Relaxed structures from a DFT study of these cases:
- Mo(CO)6 adsorbed on a full inhibitor layer of acetylacetone (enol) (bound by Hacac → C5H7O2* + ½ H2; 3.4 per nm²) on bare TiN(100)
- the reaction Mo(CO)6 → Mo(CO)5* + CO* at a full inhibitor layer of acetylacetone (enol) (bound by Hacac → C5H7O2* + ½ H2; 3.4 per nm²) on bare TiN(100)
- the reaction [C5H7O2]* + Mo(CO)6 → [C5H7O2]Mo(CO)5* + CO at a full inhibitor layer of acetylacetone (enol) (bound by Hacac → C5H7O2* + ½ H2; 3.4 per nm²) on bare TiN(100)
- Mo(CO)6 adsorbed on a full inhibitor layer of acetylacetone (enol) (bound by Hacac → C5H7O2* + ½ H2; 3.4 per nm²), less one molecule per cell, on bare TiN(100)
- the reaction Mo(CO)6 → Mo(CO)5* + CO* at a full inhibitor layer of acetylacetone (enol) (bound by Hacac → C5H7O2* + ½ H2; 3.4 per nm²), less one molecule per cell, on bare TiN(100)
- the reaction [C5H7O2]* + Mo(CO)6 → [C5H7O2]Mo(CO)5* + CO at a full inhibitor layer of acetylacetone (enol) (bound by Hacac → C5H7O2* + ½ H2; 3.4 per nm²), less one molecule per cell, on bare TiN(100)

They can include metastable forms and reference structures, such as a clean host or a free molecule. Learned potentials proposed many of the starting structures, and made any amorphous part.

A slab (C31H35MoN80O16Ti80), relaxed in r2SCAN+rVV10 with the first 80 atoms held:
243
Lattice="13.3585 0 0 0 13.3585 0 0 0 30" pbc="T T F"
N 0 0 6
N 6.679 0 6
Ti 4.676 0.668 6
Ti 11.355 0.668 6
N 2.672 1.336 6
N 9.351 1.336 6
Ti 0.668 2.004 6
Ti 7.347 2.004 6
N 5.343 2.672 6
N 12.023 2.672 6
Ti 3.34 3.34 6
Ti 10.019 3.34 6
N 1.336 4.008 6
N 8.015 4.008 6
Ti 6.011 4.676 6
Ti 12.691 4.676 6
N 4.008 5.343 6
N 10.687 5.343 6
Ti 2.004 6.011 6
Ti 8.683 6.011 6
N 0 6.679 6
N 6.679 6.679 6
Ti 4.676 7.347 6
Ti 11.355 7.347 6
N 2.672 8.015 6
N 9.351 8.015 6
Ti 0.668 8.683 6
Ti 7.347 8.683 6
N 5.343 9.351 6
N 12.023 9.351 6
Ti 3.34 10.019 6
Ti 10.019 10.019 6
N 1.336 10.687 6
N 8.015 10.687 6
Ti 6.011 11.355 6
Ti 12.691 11.355 6
N 4.008 12.023 6
N 10.687 12.023 6
Ti 2.004 12.691 6
Ti 8.683 12.691 6
Ti 0 0 8.112
Ti 6.679 0 8.112
N 4.676 0.668 8.112
N 11.355 0.668 8.112
Ti 2.672 1.336 8.112
Ti 9.351 1.336 8.112
N 0.668 2.004 8.112
N 7.347 2.004 8.112
Ti 5.343 2.672 8.112
Ti 12.023 2.672 8.112
N 3.34 3.34 8.112
N 10.019 3.34 8.112
Ti 1.336 4.008 8.112
Ti 8.015 4.008 8.112
N 6.011 4.676 8.112
N 12.691 4.676 8.112
Ti 4.008 5.343 8.112
Ti 10.687 5.343 8.112
N 2.004 6.011 8.112
N 8.683 6.011 8.112
Ti 0 6.679 8.112
Ti 6.679 6.679 8.112
N 4.676 7.347 8.112
N 11.355 7.347 8.112
Ti 2.672 8.015 8.112
Ti 9.351 8.015 8.112
N 0.668 8.683 8.112
N 7.347 8.683 8.112
Ti 5.343 9.351 8.112
Ti 12.023 9.351 8.112
N 3.34 10.019 8.112
N 10.019 10.019 8.112
Ti 1.336 10.687 8.112
Ti 8.015 10.687 8.112
N 6.011 11.355 8.112
N 12.691 11.355 8.112
Ti 4.008 12.023 8.112
Ti 10.687 12.023 8.112
N 2.004 12.691 8.112
N 8.683 12.691 8.112
N 0.001 0.001 10.244
N 6.677 0.005 10.243
Ti 4.642 0.662 10.221
Ti 11.321 0.652 10.223
Ti 0.699 2.005 10.23
Ti 7.376 2.009 10.231
N 5.343 2.675 10.24
N 12.022 2.668 10.238
Ti 3.311 3.336 10.232
Ti 9.99 3.328 10.232
Ti 6.043 4.693 10.224
Ti 12.722 4.682 10.215
N 4.007 5.342 10.246
N 10.688 5.338 10.24
Ti 1.981 6.024 10.229
Ti 8.656 5.998 10.215
Ti 11.377 7.341 10.222
Ti 4.673 7.351 10.234
N 9.358 8.014 10.235
Ti 0.692 8.674 10.228
Ti 7.341 8.656 10.208
N 12.03 9.35 10.237
N 5.339 9.352 10.239
Ti 3.32 10.029 10.228
Ti 10.025 10.045 10.207
N 8.009 10.688 10.237
Ti 5.989 11.361 10.225
Ti 12.697 11.35 10.232
Ti 2.031 12.682 10.231
Ti 8.709 12.706 10.219
N 2.672 1.334 10.268
N 9.352 1.337 10.271
N 1.336 4.011 10.262
N 8.013 4.005 10.26
N 6.671 6.681 10.26
N 13.357 6.684 10.261
N 2.677 8.015 10.268
N 1.333 10.687 10.266
N 4.01 12.019 10.262
N 10.695 12.021 10.255
Ti 5.341 2.676 12.211
Ti 12.014 2.669 12.209
Ti 10.684 5.347 12.219
Ti 4.009 5.357 12.227
Ti 9.349 8.017 12.209
Ti 5.351 9.347 12.225
Ti 12.019 9.353 12.221
Ti 8.019 10.684 12.214
Ti -0.001 13.347 12.221
Ti 6.68 13.351 12.222
N 4.7 0.677 12.323
N 11.378 0.67 12.332
N 0.651 1.997 12.34
N 7.33 1.994 12.345
N 5.987 4.673 12.325
N 12.663 4.67 12.303
N 2.017 6.009 12.317
N 8.707 6.023 12.319
N 4.68 7.347 12.342
N 11.331 7.352 12.348
N 0.654 8.685 12.303
N 7.359 8.702 12.335
N 3.356 10.013 12.3
N 10.011 9.994 12.332
N 12.689 11.353 12.332
N 1.989 12.697 12.309
N 8.661 12.68 12.321
Ti 2.673 1.334 12.426
Ti 9.352 1.324 12.435
N 3.355 3.356 12.358
N 10.037 3.351 12.36
Ti 1.34 4.004 12.386
Ti 8.024 4.002 12.395
Ti 0.007 6.678 12.394
Ti 6.7 6.677 12.409
Ti 2.678 8.023 12.432
Ti 1.34 10.682 12.425
N 6.036 11.346 12.355
Ti 4.007 12.025 12.411
Ti 10.676 12.019 12.399
O 9.488 1.249 14.429
O 2.799 1.292 14.408
O 1.059 4.134 14.394
O 7.795 4.146 14.373
O 13.24 6.715 14.4
O 6.751 6.785 14.414
O 2.618 8.076 14.387
O 1.33 10.652 14.382
O 10.615 11.949 14.363
O 4.019 12.029 14.366
H 12.254 2.102 14.927
H 5.613 2.308 14.978
H 0.621 1.8 15.17
C 0.083 3.877 15.164
H 7.286 1.866 15.299
C 6.911 3.978 15.269
C 12.573 6.211 15.357
H 11.03 7.672 15.395
C 13.149 2.433 15.474
C 9.969 1.203 15.605
C 3.303 1.292 15.576
C 6.499 2.566 15.576
C 6.368 6.388 15.557
C 2.158 8.055 15.573
C 1.267 10.403 15.623
C 10.739 12.178 15.601
C 4.168 12.294 15.594
H 3.392 3.422 15.72
C 12.609 4.861 15.724
H 1.984 5.949 15.694
H 9.853 3.328 15.803
C 6.314 5.044 15.957
H 5.159 8.084 16.03
H 11.819 10.371 15.984
H 5.448 10.634 16
H 0.104 12.156 16.03
C 11.688 7.165 16.108
O 7.632 12.093 16.118
C 10.559 0.075 16.193
C 3.922 0.189 16.175
C 1.559 9.157 16.201
C 2.346 6.767 16.321
C 9.819 2.447 16.444
C 3.174 2.569 16.366
C 11.036 10.974 16.45
H 12.912 2.287 16.53
H 11.914 4.539 16.489
H 3.411 6.591 16.493
C 5.938 7.477 16.501
H 10.138 10.348 16.49
H 3.789 10.428 16.541
C 4.606 11.152 16.463
C 0.889 11.562 16.504
H 6.2 2.435 16.618
H 12.316 7.938 16.56
H 1.758 12.219 16.611
H 2.144 2.695 16.709
H 6.793 8.138 16.676
H 8.843 2.446 16.939
H 5.771 4.815 16.866
H 11.092 6.679 16.879
H 10.834 0.164 17.236
H 4.196 0.302 17.216
H 10.578 2.503 17.223
H 3.828 2.576 17.237
H 1.825 6.759 17.279
H 1.348 9.053 17.259
C 7.722 12.026 17.254
H 5.585 7.1 17.46
H 0.571 11.245 17.497
H 11.326 11.234 17.466
H 4.874 11.484 17.464
O 5.64 9.525 19.333
C 6.378 10.397 19.304
C 9.216 10.471 19.341
Mo 7.758 11.921 19.322
C 6.3 0.003 19.36
O 5.505 0.825 19.388
O 10.003 9.644 19.394
C 9.175 0.039 19.463
O 9.958 0.862 19.6
C 7.708 11.855 21.368
O 7.671 11.825 22.51

A slab (C31H35MoN80O16Ti80), relaxed in r2SCAN+rVV10 with the first 80 atoms held:
243
Lattice="13.3585 0 0 0 13.3585 0 0 0 30" pbc="T T F"
N 0 0 6
N 6.679 0 6
Ti 4.676 0.668 6
Ti 11.355 0.668 6
N 2.672 1.336 6
N 9.351 1.336 6
Ti 0.668 2.004 6
Ti 7.347 2.004 6
N 5.343 2.672 6
N 12.023 2.672 6
Ti 3.34 3.34 6
Ti 10.019 3.34 6
N 1.336 4.008 6
N 8.015 4.008 6
Ti 6.011 4.676 6
Ti 12.691 4.676 6
N 4.008 5.343 6
N 10.687 5.343 6
Ti 2.004 6.011 6
Ti 8.683 6.011 6
N 0 6.679 6
N 6.679 6.679 6
Ti 4.676 7.347 6
Ti 11.355 7.347 6
N 2.672 8.015 6
N 9.351 8.015 6
Ti 0.668 8.683 6
Ti 7.347 8.683 6
N 5.343 9.351 6
N 12.023 9.351 6
Ti 3.34 10.019 6
Ti 10.019 10.019 6
N 1.336 10.687 6
N 8.015 10.687 6
Ti 6.011 11.355 6
Ti 12.691 11.355 6
N 4.008 12.023 6
N 10.687 12.023 6
Ti 2.004 12.691 6
Ti 8.683 12.691 6
Ti 0 0 8.112
Ti 6.679 0 8.112
N 4.676 0.668 8.112
N 11.355 0.668 8.112
Ti 2.672 1.336 8.112
Ti 9.351 1.336 8.112
N 0.668 2.004 8.112
N 7.347 2.004 8.112
Ti 5.343 2.672 8.112
Ti 12.023 2.672 8.112
N 3.34 3.34 8.112
N 10.019 3.34 8.112
Ti 1.336 4.008 8.112
Ti 8.015 4.008 8.112
N 6.011 4.676 8.112
N 12.691 4.676 8.112
Ti 4.008 5.343 8.112
Ti 10.687 5.343 8.112
N 2.004 6.011 8.112
N 8.683 6.011 8.112
Ti 0 6.679 8.112
Ti 6.679 6.679 8.112
N 4.676 7.347 8.112
N 11.355 7.347 8.112
Ti 2.672 8.015 8.112
Ti 9.351 8.015 8.112
N 0.668 8.683 8.112
N 7.347 8.683 8.112
Ti 5.343 9.351 8.112
Ti 12.023 9.351 8.112
N 3.34 10.019 8.112
N 10.019 10.019 8.112
Ti 1.336 10.687 8.112
Ti 8.015 10.687 8.112
N 6.011 11.355 8.112
N 12.691 11.355 8.112
Ti 4.008 12.023 8.112
Ti 10.687 12.023 8.112
N 2.004 12.691 8.112
N 8.683 12.691 8.112
N 0.005 0.002 10.235
Ti 4.659 0.65 10.226
Ti 11.328 0.659 10.203
N 9.355 1.335 10.244
Ti 0.702 2.016 10.218
Ti 7.373 1.99 10.223
N 5.344 2.668 10.235
N 12.025 2.677 10.228
Ti 3.305 3.337 10.22
Ti 9.983 3.342 10.213
Ti 6.041 4.686 10.218
Ti 12.725 4.696 10.221
N 4.005 5.345 10.243
N 10.688 5.348 10.237
Ti 1.98 6.027 10.236
Ti 8.658 6.027 10.228
Ti 4.663 7.367 10.241
Ti 0.682 8.668 10.246
Ti 7.358 8.657 10.242
N 5.34 9.35 10.246
Ti 3.321 10.027 10.243
Ti 10.015 10.028 10.223
N 8.011 10.682 10.244
Ti 5.999 11.345 10.246
Ti 12.693 11.336 10.236
Ti 2.036 12.682 10.222
Ti 8.705 12.684 10.223
N 2.679 1.333 10.255
N 1.334 4.017 10.264
N 8.009 4.005 10.254
N 6.664 6.681 10.272
N 13.349 6.689 10.272
Ti 11.346 7.373 10.253
N 2.67 8.019 10.28
N 9.351 8.017 10.257
N 12.026 9.353 10.252
N 1.333 10.687 10.264
N 4.015 12.016 10.271
N 10.699 12.022 10.261
N 6.682 13.35 10.256
Ti 0.012 0.003 12.208
Ti 5.349 2.659 12.203
Ti 12.03 2.673 12.193
Ti 10.686 5.341 12.212
Ti 4.003 5.35 12.217
N 4.707 0.672 12.316
N 11.391 0.691 12.288
N 0.654 1.996 12.345
N 7.334 1.981 12.334
N 3.354 3.352 12.32
N 10.037 3.354 12.306
N 5.978 4.655 12.317
N 12.662 4.67 12.326
N 2.011 6.013 12.322
N 8.664 5.967 12.265
N 4.659 7.334 12.34
N 11.353 7.347 12.319
N 0.65 8.693 12.322
N 7.32 8.671 12.307
Ti 5.331 9.339 12.297
Ti 12.008 9.363 12.305
N 3.343 10.023 12.312
N 10.027 10.042 12.265
Ti 8.047 10.672 12.295
N 6.027 11.348 12.322
N 12.693 11.377 12.325
N 1.997 12.708 12.297
N 8.705 12.691 12.282
Ti 6.706 13.335 12.285
Ti 2.662 1.348 12.392
Ti 9.348 1.347 12.369
Ti 1.33 4.013 12.418
Ti 8.01 3.994 12.407
Ti 13.341 6.675 12.443
Ti 9.311 8.008 12.444
Ti 1.333 10.701 12.419
Ti 4.021 12.044 12.433
Ti 10.711 12.072 12.42
Ti 6.672 6.662 12.451
Ti 2.647 8.024 12.473
O 2.886 1.289 14.34
O 9.603 1.333 14.315
C 9.447 7.083 14.333
O 1.359 10.767 14.341
O 7.898 3.962 14.364
O 1.213 4.064 14.393
O 6.642 6.553 14.427
O 13.245 6.666 14.426
O 2.568 8.093 14.443
O 4.104 12.041 14.447
O 10.86 12.174 14.428
O 5.517 9.366 14.511
O 11.471 9.418 14.546
C 7.826 11.721 14.747
O 7.255 12.748 14.658
H 5.003 3.291 14.831
H 11.644 3.379 14.83
C 10.379 9.636 14.935
C 6.588 9.549 14.967
O 9.677 6.285 15.134
C 3.817 1.542 15.182
C 10.489 1.62 15.181
H 3.315 3.63 15.196
H 9.959 3.706 15.186
C 10.792 3.062 15.447
C 4.15 2.982 15.451
C 7.426 3.894 15.543
C 0.66 3.995 15.539
Mo 8.453 9.925 15.469
H 7.386 1.754 15.596
H 0.603 1.866 15.6
C 6.417 6.185 15.626
C 13.033 6.308 15.624
C 1.597 10.716 15.586
C 4.454 12.526 15.565
C 11.23 12.64 15.552
C 2.343 8.313 15.674
C 4.497 0.546 15.862
C 11.188 0.643 15.885
H 4.846 7.57 15.941
H 0.659 12.609 15.903
C 13.326 5.04 16.148
H 2.861 6.272 16.126
C 6.788 4.957 16.179
C 1.975 9.543 16.242
H 12.416 10.957 16.184
C 7.551 2.59 16.277
C 0.799 2.696 16.282
H 11.367 7.429 16.348
H 2.358 12.583 16.288
H 12.896 8.296 16.384
C 1.44 11.997 16.353
H 4.47 3.137 16.482
H 11.103 3.226 16.479
C 5.657 7.124 16.51
H 4.285 10.647 16.547
H 1.824 2.569 16.637
C 2.501 7.163 16.637
C 12.432 7.324 16.555
H 5.903 11.322 16.566
C 11.729 11.691 16.6
H 5.079 0.833 16.729
H 8.56 2.473 16.679
C 4.844 11.575 16.653
H 11.728 0.953 16.77
H 6.294 7.946 16.838
C 8.697 8.398 16.789
H 10.872 11.13 16.981
H 6.856 2.541 17.114
H 0.129 2.646 17.139
H 1.546 6.935 17.107
C 8.382 11.031 17.096
H 6.485 4.788 17.203
H 12.998 4.864 17.164
H 1.984 9.579 17.326
H 5.276 6.612 17.39
H 3.185 7.433 17.442
H 1.224 11.821 17.406
H 12.19 12.225 17.427
H 12.544 7.03 17.598
O 8.822 7.614 17.621
H 4.68 12.012 17.638
O 8.322 11.726 18.018

A slab (C31H35MoN80O16Ti80), relaxed in r2SCAN+rVV10 with the first 80 atoms held:
243
Lattice="13.3585 0 0 0 13.3585 0 0 0 30" pbc="T T F"
N 0 0 6
N 6.679 0 6
Ti 4.676 0.668 6
Ti 11.355 0.668 6
N 2.672 1.336 6
N 9.351 1.336 6
Ti 0.668 2.004 6
Ti 7.347 2.004 6
N 5.343 2.672 6
N 12.023 2.672 6
Ti 3.34 3.34 6
Ti 10.019 3.34 6
N 1.336 4.008 6
N 8.015 4.008 6
Ti 6.011 4.676 6
Ti 12.691 4.676 6
N 4.008 5.343 6
N 10.687 5.343 6
Ti 2.004 6.011 6
Ti 8.683 6.011 6
N 0 6.679 6
N 6.679 6.679 6
Ti 4.676 7.347 6
Ti 11.355 7.347 6
N 2.672 8.015 6
N 9.351 8.015 6
Ti 0.668 8.683 6
Ti 7.347 8.683 6
N 5.343 9.351 6
N 12.023 9.351 6
Ti 3.34 10.019 6
Ti 10.019 10.019 6
N 1.336 10.687 6
N 8.015 10.687 6
Ti 6.011 11.355 6
Ti 12.691 11.355 6
N 4.008 12.023 6
N 10.687 12.023 6
Ti 2.004 12.691 6
Ti 8.683 12.691 6
Ti 0 0 8.112
Ti 6.679 0 8.112
N 4.676 0.668 8.112
N 11.355 0.668 8.112
Ti 2.672 1.336 8.112
Ti 9.351 1.336 8.112
N 0.668 2.004 8.112
N 7.347 2.004 8.112
Ti 5.343 2.672 8.112
Ti 12.023 2.672 8.112
N 3.34 3.34 8.112
N 10.019 3.34 8.112
Ti 1.336 4.008 8.112
Ti 8.015 4.008 8.112
N 6.011 4.676 8.112
N 12.691 4.676 8.112
Ti 4.008 5.343 8.112
Ti 10.687 5.343 8.112
N 2.004 6.011 8.112
N 8.683 6.011 8.112
Ti 0 6.679 8.112
Ti 6.679 6.679 8.112
N 4.676 7.347 8.112
N 11.355 7.347 8.112
Ti 2.672 8.015 8.112
Ti 9.351 8.015 8.112
N 0.668 8.683 8.112
N 7.347 8.683 8.112
Ti 5.343 9.351 8.112
Ti 12.023 9.351 8.112
N 3.34 10.019 8.112
N 10.019 10.019 8.112
Ti 1.336 10.687 8.112
Ti 8.015 10.687 8.112
N 6.011 11.355 8.112
N 12.691 11.355 8.112
Ti 4.008 12.023 8.112
Ti 10.687 12.023 8.112
N 2.004 12.691 8.112
N 8.683 12.691 8.112
Ti 4.656 0.646 10.238
Ti 11.328 0.658 10.214
Ti 0.702 2.007 10.216
Ti 7.371 1.989 10.222
N 5.341 2.667 10.235
N 12.022 2.676 10.227
Ti 3.307 3.328 10.223
Ti 9.983 3.339 10.217
N 8.009 4.007 10.245
Ti 6.041 4.685 10.209
Ti 12.721 4.693 10.21
N 4.006 5.341 10.237
N 10.687 5.348 10.237
Ti 1.977 6.022 10.22
Ti 8.658 6.031 10.224
Ti 4.674 7.364 10.228
Ti 0.681 8.679 10.244
Ti 7.364 8.663 10.235
N 5.342 9.352 10.244
Ti 3.321 10.035 10.245
Ti 10.02 10.035 10.227
N 8.014 10.685 10.247
Ti 6.002 11.347 10.246
Ti 12.704 11.334 10.246
Ti 2.032 12.677 10.238
Ti 8.702 12.691 10.229
N 0.005 13.357 10.241
N 2.677 1.328 10.266
N 9.354 1.338 10.255
N 1.334 4.012 10.255
N 6.667 6.683 10.265
N 13.348 6.691 10.264
Ti 11.35 7.374 10.254
N 2.673 8.017 10.263
N 9.354 8.019 10.255
N 12.027 9.355 10.256
N 1.335 10.685 10.282
N 4.014 12.016 10.278
N 10.7 12.024 10.263
N 6.681 13.351 10.257
Ti 5.339 2.658 12.206
Ti 12.017 2.672 12.194
Ti 4.003 5.338 12.21
Ti 10.685 5.34 12.215
Ti 0.013 13.35 12.214
N 4.701 0.674 12.341
N 11.386 0.701 12.304
N 0.652 1.998 12.316
N 7.331 1.992 12.313
N 10.036 3.365 12.33
N 5.974 4.663 12.292
N 12.66 4.675 12.297
N 2.009 5.997 12.293
N 8.669 5.974 12.262
N 4.67 7.328 12.316
N 11.356 7.345 12.325
N 0.657 8.685 12.313
N 7.329 8.669 12.298
Ti 5.335 9.345 12.294
Ti 12.006 9.372 12.313
N 3.351 10.013 12.319
N 10.028 10.041 12.267
Ti 8.058 10.668 12.303
N 6.029 11.346 12.318
N 12.702 11.37 12.347
N 1.994 12.691 12.327
N 8.703 12.696 12.287
Ti 6.701 13.331 12.288
Ti 2.667 1.344 12.421
Ti 9.345 1.358 12.405
N 3.352 3.354 12.35
Ti 1.334 4.009 12.387
Ti 8.011 4.006 12.374
Ti 6.667 6.677 12.443
Ti 13.346 6.676 12.409
Ti 2.673 7.997 12.413
Ti 9.321 8.003 12.436
Ti 10.706 12.09 12.425
Ti 1.356 10.67 12.481
Ti 4.016 12.042 12.459
O 1.044 4.114 14.347
O 7.72 4.098 14.313
C 9.443 7.083 14.346
O 2.649 7.911 14.328
O 2.723 1.336 14.386
O 9.407 1.462 14.369
O 6.583 6.69 14.448
O 13.233 6.749 14.436
O 4.07 12.092 14.446
O 10.803 12.318 14.393
O 5.539 9.373 14.491
O 11.457 9.455 14.541
O 1.436 10.573 14.46
O 7.198 12.756 14.649
H 12.223 2.131 14.763
H 5.575 2.155 14.766
C 7.793 11.745 14.772
C 10.368 9.676 14.943
C 6.609 9.56 14.951
C 0.066 3.874 15.135
O 9.656 6.284 15.148
H 0.548 1.781 15.159
H 7.235 1.75 15.153
C 6.809 3.856 15.167
C 6.428 2.429 15.405
C 13.071 2.436 15.395
C 3.257 1.415 15.542
C 12.795 6.257 15.515
Mo 8.458 9.966 15.491
C 9.814 1.509 15.572
H 3.331 3.544 15.594
C 6.175 6.226 15.563
C 2.373 7.919 15.566
C 4.239 12.461 15.649
C 10.968 12.654 15.607
H 9.758 3.645 15.687
C 1.638 10.32 15.689
C 12.702 4.872 15.778
C 6.16 4.861 15.881
H 3.423 6.095 15.928
H 12.494 11.198 15.881
H 1.692 5.96 16.046
C 3.936 0.375 16.162
C 10.472 0.458 16.202
H 4.861 7.811 16.165
C 1.969 9.069 16.24
H 1.193 12.367 16.184
C 3.104 2.72 16.273
C 9.618 2.786 16.342
C 2.533 6.612 16.288
H 12.407 8.224 16.272
H 6.082 2.264 16.425
H 12.727 2.283 16.419
H 5.875 11.343 16.446
H 4.351 10.486 16.451
C 11.793 11.765 16.484
H 2.069 2.86 16.592
H 12.067 4.578 16.604
C 5.646 7.186 16.588
C 12.376 7.194 16.61
C 4.803 11.464 16.616
H 8.602 2.849 16.737
C 1.496 11.447 16.678
H 5.596 4.565 16.756
C 8.737 8.424 16.783
H 6.437 7.866 16.899
H 11.377 6.94 16.967
H 11.143 11.052 16.999
H 4.244 0.55 17.185
H 10.73 0.603 17.243
H 3.746 2.768 17.151
H 10.301 2.838 17.189
C 8.418 11.03 17.153
H 2.441 11.615 17.19
H 12.314 12.353 17.236
H 1.927 9.009 17.322
H 2.588 6.737 17.369
H 0.773 11.181 17.449
H 5.273 6.66 17.464
H 13.057 7.075 17.458
O 8.89 7.623 17.596
H 4.659 11.778 17.649
O 8.37 11.679 18.107
